Calculated properties

decomposition of adsorbed Ru(CH₂CHCHCH₂)(CO)₃ to adsorbed Ru(CH₂CHCHCH₂)(CO)₂ and CO over the ruthenium (0001) surface with 7.5 preadsorbed CO per square nanometer, 1.59 nm² surface supercell / r²SCAN+rVV10//rev-vdW-DF2 (remark: the same calculation in rev-vdW-DF2 missed its lab check on clean surfaces' barriers; the saddle has no imaginary mode on a rigid slab; it binds differently on the clean surface) / coverage-induced shift of the transition-state energy from its clean-surface value, both relative to the gas phase 0.43 eV
gas-phase dissociative ionization e⁻ + Hf(OMe)4(thf) → Hf(OMe)3(thf)⁺ + OCH3 + 2 e⁻, thf: tetrahydrofuran / r²SCAN-D4//ωB97X-D3(BJ) (remark: not checked against measurements) / 0 K thermochemical threshold energy 8.79 eV
gaseous Al(vinyl), name: vinylaluminium / binary-encounter-Bethe (BEB) theory on Hartree-Fock orbitals with an ωB97M-V threshold (remark: this method missed its lab check) / peak electron-impact TICS 8.90 Å²
wurtzite AlN (P63mc), Ga on Al's site next to Li on Al's site, charge -1, spin 1/2, about Cs symmetry, nucleus: Li with 4 N at 1.95 to 2.36 Å, part of the defect, 2.36 Å from the atom with the most spin / r²SCAN on HSE06 geometries / ⁷Li Fermi contact coupling A_iso -6.24 MHz / axial component b of the ⁷Li hyperfine tensor (A∥ = A_iso + 2b) 2.27 MHz / ⁷Li quadrupole coupling constant (QCC) -0.40 MHz / local spin population from Voronoi analysis 0.016 electrons
otherwise H-covered InN(0001)-2×2 with N adatoms, reaction SiH3* + H* → SiH4(g) (recombinative desorption) at an adatom and the nearest rest atom (N-SiH3 and In-H), 1.30 nm² cell / r²SCAN+rVV10 (remark: this method missed its lab check on barriers; a structure isn't fully relaxed; the reference surface relaxed to a lower form) / overall reaction barrier, maximum energy rise from any state to a subsequent state, including product desorption 3.22 eV
amorphous Ga-Zn oxide (Ga:Zn = 1:1), hydroxyl's H at interstitial H (charge -1; with two electrons trapped on metals) / HSE06 on r²SCAN geometries (remark: such values missed their lab check, which had only other elements; a learned potential made the glass; some sites may ionize in a larger cell; most sites include a lasting rearrangement of the glass) / size of the quadrupole coupling C_Q of ²H, mean over the 6 sites where its O is bonded to 2 Zn 0.265 MHz / size of the quadrupole coupling C_Q of ²H, mean over the 6 sites where its O is bonded to 3 Zn 0.207 MHz
Si₂Cl₆ adsorbed on Si-terminated IrSi(011) (b < a < c) precovered with 7.6 Cl nm⁻², 1.57 nm² surface supercell / RPBE//rev-vdW-DF2 (remark: the same calculation in rev-vdW-DF2 missed its lab check on clean surfaces) / adsorbate binding energy (negative = attractive) 0.21 eV / E_ads − E_ads(clean surface), positive if weaker -0.19 eV
the aqueous conversion of [Zn(C5H7NO4)(H2O)3] (trigonal bipyramidal, singlet, ligand bound by 1 amine N and 1 carboxyl O) to [Zn(C5H7NO4)(H2O)2] (trigonal bipyramidal, singlet, ligand bound by 1 amine N and 2 carboxyl O), balanced by liquid water; ligand, in any protonation state: L-glutamate / LC-ωPBE-D3(BJ)/SMD//B3LYP-D4 with no outer waters (remark: not checked against measurements) / ΔG⦵ at 25 °C -16.3 kJ mol⁻¹
the aqueous cleavage of the Si-C bond of SiF3-CH=CH2 (a cluster model of a low-k film, as made or after a plasma) by acid hydrolysis with H3O⁺, 3 further explicit waters, etchant at 1 mol/L, associative path / PBE0-D3(BJ)/SMD//B3LYP-D4 (remark: this method missed its lab check; probably too high, as the hydronium must stay beside the bond) / Gibbs free energy of the reactant complex relative to the separated reactants at 25 °C 37.4 kJ mol⁻¹ / Gibbs free energy of the intermediate (adduct) relative to the separated reactants at 25 °C 58.0 kJ mol⁻¹ / Gibbs energy of the second transition state relative to the separated reactants (Si-O forms, Si-C breaks and 2 H transfers, 25 °C) 140.3 kJ/mol / G_rel of the product complex (25 °C, reference: infinitely separated reactants) -31.7 kJ mol⁻¹
step RuF₅* → RuF₄* + F* on I-precovered CsCl-type RuSi(110) (Ru/Si termination, 4.1 I nm⁻²), 0.97 nm² surface supercell / harmonic transition-state theory on r²SCAN+rVV10//rev-vdW-DF2 (remark: the same calculation in rev-vdW-DF2 missed its lab check on clean surfaces' barriers; the surface itself rearranges; an adsorbed state may be short-lived; it may split as it lands; the layer rearranges into a higher form than its reference, and a lower one may exist; no saddle, as the path falls straight to the products; may be too fast, as any rise to the separated fragments isn't counted) / log10(kf/s⁻¹) at 200 °C 12.2 / log10(kf/s⁻¹) at 300 °C 12.3 / log10(kf/s⁻¹) at 400 °C 12.4
Al1 In1 P2 (P4̄m2, tetragonal), copper substituting for aluminum (Cu(Al)) / r²SCAN / net atomic charge of Cu from Bader analysis, defect charge state +1 0.41 e / net atomic charge of Cu from Bader analysis, defect charge state 0 0.41 e / net atomic charge of Cu from Bader analysis, defect charge state -1 0.39 e / net atomic charge of Cu from Bader analysis, defect charge state -2 0.30 e
TaN (P-6m2), dissolved Cd, rich limits set by the pure elements or spontaneous vacancies, ignoring other compounds / r²SCAN (remark: this method missed its lab check; a structure wasn't relaxed in its final electronic state; may not be converged with the cell's size; this route is in doubt) / equilibrium Ea for N-vacancy-assisted diffusion from the ground-state site, Ta-rich 11.32 eV / activation energy for N-vacancy-mediated diffusion at equilibrium under N-rich conditions, referenced to the most stable site 19.28 eV